First-principles data

CaN2Sn [#122], neutral N vacancy defect, 32-atom simulation cell by r2SCAN => maximum host-atom displacement 0.100 Å
HfO8SnZn4 [#10], neutral H interstitial, 28-atom simulation cell by r2SCAN => maximum host-atom displacement 0.312 Å